When amorphous B60N40 at 2.518 g/cm³ is calculated with r2SCAN+rVV10 (remark: a learned potential made the glass), the harmonic vibrational heat capacity per unit mass at 500 K is 1.39 J g⁻¹ K⁻¹ and the harmonic vibrational heat capacity per unit mass at 600 K is 1.54 J g⁻¹ K⁻¹.